Q: What does PBEsol give for Cu on a lattice site in hexagonal close-packed nickel (1 out of 36)?
A: The near-Fermi-level density of states (DOS, window half-width ≈ 0.4 eV) is 1.603 states/eV per atom, the spin polarization near E_F is -70.43 %, the total spin moment per cell is 22.42 μ_B and the largest single-site spin moment (m_max) is 0.681 μ_B.

Task: estimate the r2SCAN result for a neutral Ba vacancy (3-fold site) in Ba9In4N (P-1) (28-atom cell).
Answer: near-Fermi-level density of states (DOS, window half-width ≈ 0.4 eV) 1.005 states/eV per atom

Task: estimate the r²SCAN+D3(BJ) result for an Y substitutional on La in Zn2Ir2LaB (No. 123) (1 out of 4).
Answer: near-Fermi-level density of states (DOS, window half-width ≈ 0.4 eV) 0.261 states/eV per atom

Task: estimate the B1WC result for the neutral Na vacancy (site 1 of 2) in SnMnNa2Se4 (No. 81) (cell size N_atoms = 32).
Answer: calculated largest energy gap near the Fermi level 1.411 eV, calculated HOMO-LUMO gap 0.507 eV, total spin moment per cell 1 μ_B and largest single-site spin moment (m_max) 4.406 μ_B

Q: What does r²SCAN+rVV10 give for CoZr2Hf (No. 36)?
A: The enthalpy of formation is -0.15 eV/atom.

Q: What does PBEsol give for a thin (101)-oriented layer of CuTa (slab thickness ca. 10 Å, Miller indices {221} in the underlying cubic lattice, Ag substitution at the outermost Cu positions)?
A: The ⟨d_NN⟩ is 2.612 Å, the thickness between the outermost atoms is 9.943 Å and the first-neighbor distance from a substitutional site to the film's host atoms is 2.614 Å.

Q: What does PBEsol give for the (110) surface of VW3Cr4 (P4/mmm) (6.3 Å film)?
A: The near-Fermi-level density of states (DOS, window half-width ≈ 0.2 eV) is 1.206 states/eV per atom.

Task: estimate the r2SCAN result for the (100) face of RuMnBaP2 (No. 119) (7.8 Å slab).
Answer: calculated band gap E_g 0.00 eV

Q: What does HSE12s give for dichromium carbide (No. 166)?
A: The near-Fermi-level density of states (DOS, window half-width ≈ 0.4 eV) is 0.405 states/eV per atom.

Q: What does r²SCAN+rVV10 give for a K substitutional on Rb (8-fold site) in MgRb3H5 (No. 140) (1 out of 12) (remark: doubtful: it includes the strain energy of another functional's geometry)?
A: The substitutional energy is 0.01 eV.

Q: What does r2SCAN give for a Fe substitutional on B (site 2 of 4) in beta-B3Si (1 out of 48)?
A: The total spin moment per cell is 1 μ_B and the largest single-site spin moment (m_max) is 0.998 μ_B.

Task: estimate the PBEsol result for a neutral Ti vacancy (site 2 of 3) in LiTi3O6 (R3) (40-atom cell, from the pure elements).
Answer: E_form 2.88 eV